DFT results

Q: What does optB86b-vdW give for the point defect As_Ta in tetragonal PdTa in P4/nmm (1 in 16)?
A: The density of states within about 0.4 eV of the Fermi energy is 0.545 states/eV per atom.

Q: What does TM give for the point defect Li_Ni in tetragonal AgNiCa2C in P4/mmm (25% Li)?
A: The density of states within about 0.4 eV of the Fermi energy is 0.416 states/eV per atom.

As measured, Fe (bcc, Im-3m) has a work function of 4.6 eV.
Q: What does r²SCAN give for hexagonal Fe (11-20) in P6/mmm (9.5 Å film) (remark: doubtful)?
A: The work function φ is 4.9 eV.

Task: estimate the HSE result for tetragonal Na2RbSbO4 in I-42m.
Answer: formation energy per atom -1.6 eV atom⁻¹

Task: estimate the GGA-PBEsol result for orthorhombic MnBaN3 (1 0 0) in Cmcm (6.2 Å film) (remark: doubtful: the cells may differ in a second way, such as a distortion that only some of them made, so their differences needn't come from the stated change).
Answer: z_max − z_min of the slab's atomic positions 5.447 Å

Task: estimate the PET-OMat-S (machine-learned potential) result for tetragonal Sn2Co4ScGe4 (0 0 1) in I-42m (8.3 Å film).
Answer: E_surf 1.2 J/m^2

Q: What does r²SCAN give for rhombohedral InZnRhSr in R3m?
A: The calculated VBM–CBM gap is 0.0 eV.

Q: What does LDA give for a neutral Au vacancy in KAuSe2 in P4/mbm (32-atom cell, from the pure elements) (remark: doubtful: it includes the strain energy of another functional's geometry)?
A: The energy of formation is 1.6 eV.

Q: What does HSE give for rhombohedral Ga8Ni6Mg in R-3?
A: The density of states within about 0.4 eV of the Fermi energy is 0.251 states/eV per atom.

Q: What does r²SCAN give for cubic CoPTe (0 0 1) in P213 (8.6 Å film)?
A: The E_surf is 0.9 J/m^2.

Q: What does SevenNet-l3i5 (machine-learned potential) give for Ru3Pt3Ag4Cu4 in P-1?
A: The formation energy per atom is 0.1 eV atom⁻¹.

Task: estimate the r²SCAN result for orthorhombic CuSrS2 (0 0 1) in Cmcm (9.0 Å film).
Answer: calculated direct band gap 0.944 eV

Q: What does HSE give for cubic AgAuScY in F-43m?
A: The density of states within about 0.4 eV of the Fermi energy is 0.561 states/eV per atom.

Task: estimate the HSE result for rhombohedral Ag3Rb3As2 in R-3m.
Answer: average volume per atom 31 Å3/atom

Q: What does PET-OMat-S (machine-learned potential) give for the point defect Sb_Pd in hexagonal PdTiGe in P-62m (1 in 9)?
A: The energy of substitution is 2.3 eV.

Task: estimate the r²SCAN result for the point defect Ba_La in rhombohedral FeRu3La2 in R-3m (1 in 8).
Answer: density of states within about 0.4 eV of the Fermi energy 0.934 states/eV per atom, spin polarization P close to the Fermi level -17.13 %, cell spin magnetic moment 9.872 Bohr magnetons and highest spin magnetic moment among all atomic sites 2.863 Bohr magnetons